Calculations on MgMnSeTe in Pm with RPBE yield a largest local spin magnetic moment μ$_{spin}$ of 4.479 μ_B.

Calculations on a neutral H interstitial in TiWAl6 in C2/m (24-atom cell) with revPBE yield an average DOS within approximately ±0.4 eV of the Fermi level of 0.313 states/eV per atom.

Calculations on Ag$_{4}$Ga$_{4}$S$_{6}$TeSe in P1 with PBEsol+D3(BJ) (remark: doubtful: it includes the strain energy of another functional's geometry) yield an E$_{mix}$ (ref. Ag$_{2}$Ga$_{2}$S$_{3}$Se and Ag$_{2}$Ga$_{2}$S$_{3}$Te, both C2) of 1.990 meV/atom.

With PBEsol, we obtain for a (11$\bar{2}$0)-oriented surface of Li$_{2}$Mg$_{4}$CoAu in R$\bar{3}$m (4.5 Å film) an average DOS within approximately ±0.2 eV of the Fermi level of 0.559 states/eV per atom.

With MACE-MPA-0 (machine-learned potential), we obtain for TiNbSi$_{4}$ in F222 a cell volume per atom of 14.5 Å³ per atom.

With LDA, we obtain for a (0001)-oriented surface of B$_{6}$P in R$\bar{3}$m (7.9 Å film) a calculated E$_{gap}$ of 1.18 eV. In experiments on bulk B6P (R-3m), the band gap is 3.3 eV (300 K, indirect).

With PBE, we obtain for a (010)-oriented surface of CoAgCu$_{3}$ in Imm2 (5.5 Å film) a ⟨d$_{NN}$⟩ of 2.546 Å, a slab thickness d between the centres of the outermost atoms of 3.916 Å and a smallest interatomic separation of 2.499 Å.

Calculations on a neutral hafnium-site vacancy (site 1 of 2) in Hf$_{3}$ZrC$_{4}$ in Pmmm (32-atom cell) with PBEsol yield an average DOS within approximately ±0.4 eV of the Fermi level of 0.259 states/eV per atom.

Calculations on a (0001)-oriented surface of SrCd$_{2}$As$_{2}$ in P$\bar{3}$m1 (7.3 Å film) with PBE yield a CBM depth below vacuum of 4.08 eV.

Calculations on a (10$\bar{1}$1)-oriented surface of Co$_{6}$MoSi$_{6}$ in P6/mmm (7.3 Å film) with PBE yield a surface energy per unit area of 2.06 J/m².

With HSE06@PBE, we obtain for a 2D sheet of CdZnCl$_{4}$ in C2/m (1 layer) a calculated E$_{gap}$ of 5.43 eV.

Calculations on α-ZrSi in Pnma (under -1.6% of biaxial strain in the (001) plane) with revPBE yield an average DOS within approximately ±0.4 eV of the Fermi level of 0.300 states/eV per atom.

With PBEsol, we obtain for a zinc-on-cobalt substitution (next to 8 Co and 4 Mn) in MnCo$_{6}$Pt in P4/mmm (16.7% Zn) (remark: doubtful) an average DOS within approximately ±0.4 eV of the Fermi level of 1.224 states/eV per atom, a spin polarization near the Fermi level of -37.70 %, a total magnetization of the cell of 10.86 μ_B and a largest local spin magnetic moment μ$_{spin}$ of 2.892 μ_B.

With r2SCAN, we obtain for a 2D sheet of InGaSe$_{2}$ a heat of formation of -0.58 eV per atom.

With PBEsol, we obtain for a (001)-oriented surface of B20 MnSi in P2$_{1}$3 (6.8 Å film) an electron work function of 4.20 eV.

With LDA, we obtain for HfNbMo$_{2}$Co$_{4}$Si$_{4}$ in Pm (remark: doubtful: the average over energy may be far from the value at the Fermi level itself, and can even change the other way) an average DOS within approximately ±0.4 eV of the Fermi level of 0.604 states/eV per atom.